{"compound": "glassy InGaZnO4", "system": "Ga atom (bonded to 4 O; 2.89 Å from the defect) at an O vacancy (charge 0; the missing O was bonded to 3 In and 1 Ga; nearest metals In at 1.9 Å, In at 2.0 Å, In at 2.5 Å, Ga at 2.5 Å and Ga at 2.9 Å)", "method": "HSE06 on r²SCAN geometries", "remark": "such values missed their lab check; a learned potential made the glass", "quadrupole coupling C_Q of ⁷¹Ga [MHz]": -11.5}